Simulation summary

1. CaNi2P4 (Fddd), (010) surface, 11.5 Å film: optPBE-vdW work function 4.13 eV
2. Th3P4-type Np3As4 (I-43d, #220): PBEsol mean density of states in a window of roughly ±0.4 eV centred on EF 2.454 states/eV per atom, spin polarization around the Fermi energy 86.82 %, highest spin magnetic moment among all atomic sites 2.941 Bohr magnetons [experimental value: ordered moment 1.74 μB (Th3P4 type, for Np)]
3. Ni2MnSc3 (P4/mmm, #123), (110) surface plane, 8.8 Å film: PBEsol net spin moment 0.40 Bohr magnetons per atom
4. ordered Cd0.5Hg0.5S0.5Se0.5 (Pmn2_1, #31), (100) surface plane, 6.3 Å film: LDA E_vac − E_VBM 6.02 eV
5. NiCo4Nb (F-43m, #216), Hf incorporated on the Nb sublattice (Hf_Nb), 1 in 4: HISS (remark: doubtful) total magnetization of the cell 27.04 Bohr magnetons
6. BiBaK (P6_3/mmc, #194), (11-20) surface plane, 12.1 Å film: PBEsol surface formation energy 0.42 J/m²
7. Y2La2Ge2O (I4/mmm, #139), B incorporated on the O sublattice (B_O), 1 in 5: r2SCAN a 4.634 Å, c lattice constant 16.28 Å, ⟨d⟩ from the doped site to its 4 NNs 2.381 Å, volume change per atom 2.214 %
8. ordered AlAs0.375Sb0.625 (Pm, #6), neutral Al vacancy (V_Al) (site 4 of 6), 64-atom cell, from the pure elements: PET-OMat-S (machine-learned potential) E_form 2.47 eV